Compound; Symmetry; Case; Theory; Remark; Result
Ta3N5 glass; -; reaction Ta-N + NH3 → Ta-NH2 + H-N of one molecule with one Ta-N bond, at one 2.04 Å bond picked as typical, with the attacked Ta bonded to 6 N, and the leaving N to 4 Ta at angles of 99°, 112° and 127° to the bond, at the transition state; r²SCAN+rVV10; "a learned potential made the glass; other bonds change too; the attacked bond doesn't fully break"; "Bader charge of the attacked Ta 2.47 e; Bader charge of the leaving N -1.62 e; Bader charge of the molecule's N -1.36 e; Bader charge of the transferred H 0.41 e"
reaction Cu(P(CH3)3)(Cp)* + H* → Cu(P(CH3)3)* + CpH* on Al/Cu-terminated η2-CuAl(001) (axes b < c < a); -; -; optB88-vdW//rev-vdW-DF2; this method puts whole depositions too far uphill; reaction energy (each species adsorbed separately) -0.99 eV
AlN (aluminium nitride); -; Pt substitutional on Al (Pt(Al)), charge +1, spin 1, about C3v symmetry, nucleus: Al with 4 N at 1.87 to 1.91 Å, 2.99 Å from the atom with the most spin, mean of 3 alike; r²SCAN on HSE06 geometries; -; net spin on the atom (in its Voronoi cell) 0.001 electrons
indium zinc oxide (amorphous, 5 In per 1 Zn); -; "In atom (bonded to 5 O; to 4 O without the defect; 2.58 Å from the defect) at interstitial H (charge -1; as a hydroxyl; nearest metals Zn at 2.5 Å, In at 2.6 Å, In at 2.9 Å, In at 2.9 Å and In at 3.0 Å)"; HSE06 on r²SCAN geometries; "such values missed their lab check, which had only other elements; a learned potential made the glass; it may ionize in a larger cell; metals trap two of the electrons, and in HSE06 such forms are almost never as stable as charge +1"; quadrupole coupling C_Q of ¹¹⁵In 85 MHz
a single S adatom on Cu(110); -; -; r²SCAN+rVV10; -; "distance to the nearest Cu atom (at its lowest site) 2.35 Å; height above the clean surface's outermost atom (at its lowest site) 1.07 Å; Bader charge (at its lowest site) -0.76 e; magnitude of its Hirshfeld spin moment (at its lowest site) 0.00 μB"
amorphous In-Ga-Zn oxide (In:Ga:Zn = 2:3:1); -; "O atom (bonded to 1 In and 2 Ga; 3.20 Å from the defect) at an O vacancy (charge 0; the missing O was bonded to 1 In and 2 Ga; nearest metals Ga at 1.6 Å, Ga at 1.6 Å, In at 2.3 Å, Ga at 3.5 Å and Ga at 3.8 Å)"; r²SCAN; "such values missed their lab check; a learned potential made the glass"; "quadrupole coupling C_Q of ¹⁷O 6.24 MHz; field-gradient asymmetry η 0.57"
germanium (100)-(2×1) with a single chlorine on each dimer atom; -; "etch step (*Ge)GeCl3 + Br(g) → *Ge• + GeBrCl3(g) (Br• breaking the last Ge-Ge back bond; once the site has reacted with 2 Cl2), 1.28 nm² cell"; RPBE//r²SCAN+rVV10; "not checked against measurements; includes the strain of a crowded layer"; desorption energy of the gaseous product -0.21 eV
an O vacancy near the interface of HfO2/SiO2 on Si(001) (model 2); -; 3.1 Å into the amorphous HfO2 from interface 3, the second interface of SiO2 with HfO2, at a site bonded to 3 Hf; r²SCAN; "one site in one model; a nearby site is lower; a lower state of another sort isn't counted; includes a wider rearrangement of the stack; not converged with the cell's size; a lower structure may be missing; the same calculation in HSE06 missed its lab check"; effective correlation energy U (charge +1) 0.30 eV
amorphous 4:1:1 indium-gallium-zinc oxide; -; "In atom (with a share of the trapped electrons; neighbours O at 2.04, 2.10, 2.29 and 2.36 Å; nearest metal In at 2.66 Å; 2.27 Å from the defect) at an O vacancy (charge 0; the missing O was bonded to 3 In; nearest metals In at 1.5 Å, In at 2.3 Å, In at 2.8 Å, In at 3.8 Å and In at 3.9 Å)"; r²SCAN; "such values missed their lab check, which had only other elements; a learned potential made the glass; includes a lasting rearrangement of the glass"; "quadrupole coupling C_Q of ¹¹⁵In 261 MHz; field-gradient asymmetry η 0.50"
Co(CH3N(CH3)CH2CHN(CH3)CH3)Cl2* → CoCl2* + CH3N(CH3)CH2CHN(CH3)CH3* on the Si-terminated CoSi2(111) surface; -; -; RPBE//rev-vdW-DF2; "a bond is so stretched that an adsorbate may be little more than its pieces; the top lies below the separated reactants or products"; activation barrier from the adsorbed reactant -0.02 eV
amorphous In-Ga oxide (In:Ga = 1:2); -; "O atom (bonded to 1 In and 3 Ga; 3.65 Å from the defect) at interstitial H (charge -1; as H on metal; nearest metals Ga at 1.5 Å, Ga at 1.9 Å, Ga at 2.8 Å, In at 3.0 Å and Ga at 3.1 Å)"; r²SCAN; "not checked against measurements; a learned potential made the glass; usually not the lowest form at this charge; without the cell's charged background, about 0.2 eV higher per unit of positive charge; with the core hole its sign may differ"; "initial-state O 1s binding-energy shift (relative to its element's mean in the defect-free film) 0.21 eV; initial-state O 1s binding-energy shift (relative to the same atom without the defect) 0.03 eV"
zinc-blende GaAs; F-43m; Zn on Ga's site next to a vacancy of As, charge -1, spin 1/2, about Cs symmetry, nucleus: Ga with 4 As at 2.45 to 2.46 Å, 4.14 Å from the atom with the most spin, mean of 2 alike; DD-PBE0 on HSE06 geometries; "this charge is never the stable one; the isotropic part lacks core polarization"; "isotropic ⁶⁹Ga hyperfine coupling a 153 MHz; axial ⁶⁹Ga hyperfine coupling b (A∥ = a + 2b) 5.77 MHz"
α-quartz SiO2(10-10) with 7.6 vicinal silanols per nm²; -; etch step (*O)3Si(OH) + HF(g) → (*O)2SiF(OH) + *OH (HF breaking the Si-O back bond), 1.31 nm² cell; RPBE//r²SCAN+rVV10; not checked against measurements; adsorption energy before reaction (negative if bound) -0.32 eV
hexagonal TaSi2 (tantalum disilicide); #180; unsupported (0001) film with a thickness of 0.22 nm, made, 1 atomic layer, 300 K, current along [10-10]; PBEsol on rescaled r²SCAN geometries; "not checked against measurements; the relaxation wasn't fully converged"; "ballistic conductance per width 6.27 G₀/nm; ballistic conductance per cross-sectional area 2.23 ×10¹⁵ S/m²; ratio to the bulk's ballistic conductance per area 6.21; ratio to the bulk's conductivity (at the same constant relaxation time) 9.69; share of the ballistic conductance in the majority spin channel 53 %"
Si (elemental silicon); -; substitutional Ag impurity (Ag(Si)), charge +1, spin 1, about Cs symmetry, nucleus: Si with 4 Si at 2.35 to 2.36 Å, 5.84 Å from the atom with the most spin, mean of 4 alike; r²SCAN on HSE06 geometries; "the ground state is unsure; the isotropic part lacks core polarization"; "isotropic ²⁹Si hyperfine coupling a -4.27 MHz; axial ²⁹Si hyperfine coupling b (A∥ = a + 2b) -1.13 MHz"
indium gallium oxide (amorphous, 1 In per 1 Ga); -; "In atom (neighbours O at 2.07, 2.07, 2.10 and 2.19 Å; H at 1.90 Å; nearest metal Ga at 3.29 Å; 1.9 Å from the defect) at an O vacancy holding two H (charge 0; as two H on metals; the missing O was bonded to 3 In and 1 Ga; nearest metals In at 1.9 Å, In at 2.1 Å, Ga at 2.4 Å, In at 2.5 Å and In at 3.9 Å)"; HSE06 on r²SCAN geometries; "such values missed their lab check, which had only other elements; a learned potential made the glass; the sign means little, as η is near 1"; "quadrupole coupling C_Q of ¹¹⁵In -181 MHz; field-gradient asymmetry η 0.94"
ligand-exchange intermediate for RuF5(g) + SiH2I2(g) → RuF4I(g) + SiH2FI(g); -; quartet, whose only reacting bonds are the old Ru-F and the new Si-F; ωB97X-D3(BJ); -; "entropy at 298 K and 1 bar relative to the separated reactants -151.2 J/(mol K); Ru-I distance (additional bond between the two reactants) 2.80 Å; Ru-I Mayer bond order (additional bond between the two reactants) 0.49; total Hirshfeld charge on the first reactant's atoms -0.46 e; net spin population on the first reactant's atoms 2.04"
the reaction H2O2* → 2 OH* on Mo(110); -; -; harmonic transition-state theory on rev-vdW-DF2; "this method missed its lab check on barriers; no saddle, as the path falls straight to the products; a reactant or product has no intact minimum"; log10 of the backward rate constant in s⁻¹ (300 °C, per site at unit coverages) -32.1
amorphous 1:3:6 indium-gallium-zinc oxide; -; "O atom (bonded to 3 Ga; 3.99 Å from the defect) at interstitial H (charge -1; as a hydroxyl; nearest metals Zn at 2.4 Å, Ga at 2.4 Å, Zn at 2.5 Å, Zn at 2.6 Å and Ga at 2.6 Å)"; LAK on r²SCAN geometries; "such values missed their lab check; a learned potential made the glass; metals trap two of the electrons, and in HSE06 such forms are almost never as stable as charge +1; includes a lasting rearrangement of the glass"; quadrupole coupling C_Q of ¹⁷O 5.82 MHz
ZnO (zinc monoxide); -; In–N defect pair (In(Zn)–N(O)), charge +1, spin 1/2, about C1 symmetry, nucleus: In with 3 O at 2.05 to 2.07 Å and 1 N at 2.07 Å, part of the defect, 2.07 Å from the atom with the most spin; PBEsol on HSE06 geometries; the isotropic part lacks core polarization; "isotropic ¹¹⁵In hyperfine coupling a -167 MHz; axial ¹¹⁵In hyperfine coupling b (A∥ = a + 2b) 2.75 MHz"
tetragonal InAlP2; #115; Sr substitutional on Al (Sr(Al)); r²SCAN with HSE06 band edges; this method missed its lab check on levels; "zero phonon line (electron capture at charge 0) 1.75 eV; relaxation energy (electron capture at charge 0) 0.29 eV; mean phonon energy (electron capture at charge 0) 21 meV; lower bound on the Huang Rhys factor (electron capture at charge 0) 13.9; classical barrier to nonradiative capture (electron capture at charge 0) 1.86 eV; emission width at 300 K (electron capture at charge 0) 0.29 eV"
fluorinated monoclinic HfO2(-111), with 18.3 F per nm²; -; "surface F atom (bonded to Hf, and to Al of the adsorbate; 0.1 Å above the adsorbate-free surface's top heavy atom) beside intact adsorbed AlCl3, coverage 0.76 per nm²"; PBEsol ΔSCF on r²SCAN+rVV10 geometries; "its lab check passed, but had no case like this; the surface is metastable, as it has a lower form; a bond of the surface opens"; core-level F 1s binding energy (from the vacuum level of the adsorbate-free surface, calibrated to one measured line) 693.35 eV
ZnO:Mo (P63mc, [Mo] = 2.6×10²¹ cm⁻³, 6.25% of Zn sites); -; periodic array of neutral dopants, at the undoped r2SCAN lattice, site symmetry m, no spin-orbit coupling; LAK on r²SCAN geometries; "not checked against measurements; another form is close in energy, and other methods may prefer it"; "Fermi level above the conduction band edge (undoped host with as many electrons in rigid bands) 1.737 eV; density of states at the Fermi level (undoped host with as many electrons in rigid bands) 3.3e+21 per eV per cm³"
Ni(dmap)2 adsorbed on Al/Ni-terminated NiAl(110) precovered with 12.2 Al per nm²; -; 1.64 nm² cell, dmap: 1-dimethylamino-2-propoxide; RPBE//rev-vdW-DF2; the same calculation in rev-vdW-DF2 missed its lab check on clean surfaces; "adsorption energy (negative if bound) -0.55 eV; change in adsorption energy from the clean surface (positive if weaker) -0.26 eV"